AgAuCuZn (Pmmm), on the lattice of RhAuCuZn by r2SCAN → DOS near EF (about ±0.2 eV) 0.263 states/eV per atom, average band velocity magnitude at EF 10.84 10⁵ m/s, directionally averaged bare plasma frequency 8.687 eV, orientation-averaged ρλ product 8.161 10⁻¹⁶ Ω m²
Al2Ge (P63/mmc) by SCAN+rVV10 → DOS near EF (about ±0.2 eV) 0.203 states/eV per atom
Ag4ZnCuAl2 (Cmmm) by LDA → DOS near EF (about ±0.2 eV) 0.229 states/eV per atom
WCo3Al2 (P4/mmm), -1.5% biaxial strain in the (001) plane by HSE06 → DOS near EF (about ±0.2 eV) 0.149 states/eV per atom, E_strain 8.667 meV/atom, average in-plane normal stress (+ tensile, − compressive) -8.221 GPa
Pt6CdAg3 (Pm), +0.75% biaxial strain in the (010) plane by HSE06 → DOS near EF (about ±0.2 eV) 0.417 states/eV per atom, E_strain 1.609 meV/atom, average in-plane normal stress (+ tensile, − compressive) 2.349 GPa
SnGe5 (P3m1), at 3 GPa by MS-B86bl → DOS near EF (about ±0.2 eV) 0.036 states/eV per atom
ThCr2Si2-type SrCo2Si2 by r2SCAN+rVV10 → DOS near EF (about ±0.2 eV) 0.342 states/eV per atom
HfVTi2N4 (Pmmm) by BLYP → DOS near EF (about ±0.2 eV) 0.482 states/eV per atom
BaZnSnSi2 (I-4m2), on the lattice of BaZnAlSi2 by PBEsol → DOS near EF (about ±0.2 eV) 0.477 states/eV per atom, directionally averaged bare plasma frequency 5.288 eV, intraband plasma energy for polarisation parallel to the basal plane 4.839 eV, free-carrier plasma energy in the c direction 6.089 eV, orientation-averaged ρλ product 12.68 10⁻¹⁶ Ω m², ab-plane ρ × λ 16.41 10⁻¹⁶ Ω m²
bcc Nb by HSE06 → DOS near EF (about ±0.2 eV) 1.244 states/eV per atom, average band velocity magnitude at EF 6.750 10⁵ m/s
B2 PdAl (Pm-3m) by OFR2 → DOS near EF (about ±0.2 eV) 0.315 states/eV per atom, average band velocity magnitude at EF 10.45 10⁵ m/s
Co3Al2Ge2 (Immm), -0.5% biaxial strain in the (100) plane by AM05 → DOS near EF (about ±0.2 eV) 0.488 states/eV per atom